Simulation summary

Within HISS, TaW3Nb2 (Cmm2) (same cell size and shape as TaW3Mo2) is found to have a density of states within about 0.2 eV of the Fermi level of 0.571 states/eV per atom.

AlB2N3 (P3m1) ((11-20) in-plane biaxial strain of +2%) was studied in evGW0@r2SCAN, where its calculated band gap equals 4.62 eV.

Within vdW-DF3-opt1, Cd4TaNbN6 (C2) is found to have a volume of 14.7 Å³/atom.

Within PET-OMat-S (machine-learned potential), Cd2SiS4 (I-42m) (uniaxial strain ε = +1% along [100]) is found to have a volume of 25.6 Å³/atom.

Within vdW-DF-cx, La2CdO2 (I4/mmm) is found to have a formation energy of -2.49 eV/atom.

Ta3MoSi2 (Cmmm) was studied in DFT-LDA (remark: doubtful: it includes the strain energy of another functional's geometry), where its formation energy equals -0.25 eV/atom.

Within GGA-PBEsol, Tl2AlGaS4 (I-42m) is found to have a volume of 24.0 Å³/atom.

Within GFN1-xTB (tight binding), Mo3SSe4Te (Cm) (remark: doubtful: it relaxed to a cell whose proportions differ from the given one's by over 8%; without LO-TO splitting) is found to have a highest zone-center phonon of 334 cm-1.

Within WC, Ba2AuP (Fm-3m) is found to have a calculated smallest direct gap of 0.799 eV.

Within GGA-PBEsol, Sc4SeS5 (Pm) is found to have an electron effective mass of 0.78 m_e.

Rb2MgSiS4 (I-42m) was studied in r²SCAN, where its lowest optical phonon at the zone centre (negative if imaginary) equals 54.22 cm⁻¹.

Within HSE, BiScSeTe2 (R-3m) (remark: doubtful: it includes the strain energy of another functional's geometry) is found to have a formation energy of -0.91 eV/atom.